r²SCAN gives As on the Si site at the coincidence interface between tetragonal MoSi2(110) and Ta-terminated TaN(0001) in the WC structure (solute occupying the most open Si site, one per 0.71 nm², surface cells matched 4:9, rotated by 0.1°, TaN strained 2.8% and 2.5%) (remark: not checked against measurements; an idealized interface, with no sites tried inside the TaN) a solute binding energy relative to a substitutional site in bulk MoSi2, negative if bound of -0.02 eV.
r²SCAN predicts that MoSi2 (C11b), (114)[1-10] symmetric tilt GB, Mo on Si site (0.81 nm² per antisite atom) (remark: not checked against measurements) has an energy change on moving the solute from a substitutional site in bulk MoSi2 to the most stable segregation site of -3.17 eV.
r²SCAN predicts that S substituting for Si at the metastable form of the coincidence interface of tetragonal MoSi2(110) with O-terminated α-quartz SiO2(0001) (1 solute per 1.59 nm², 9:7 surface unit cell match, twist angle 19°, SiO2 strain 4.4% and 4%) (remark: not checked against measurements; an idealized interface, with no sites tried inside the SiO2; the partner has distorted; the clean interface may be only metastable; the host has moments that may be an artifact) has an energy change on moving the solute from a substitutional site in bulk MoSi2 to the most stable segregation site of -2.64 eV.